We ran DFT-HSE06 on Mn on Hf's site in monoclinic HfO2 in P21/c (charge +2, spin 5/2, about C1 symmetry, nucleus: O with 3 Hf at 2.14 to 2.20 Å, 2.92 Å from the atom with the most spin) and found that its atomic p spin population ρp (PAW sphere) is 0.636 electrons.
When the (O_i + O_i) complex in alpha-quartz SiO2 (charge +1, spin 1/2, about C2 symmetry, nucleus: O with 1 O at 1.16 Å, part of the defect and with the most spin, mean of 2 alike) is calculated with DFT-HSE06, the atomic p spin population ρp (PAW sphere) is 0.429 electrons.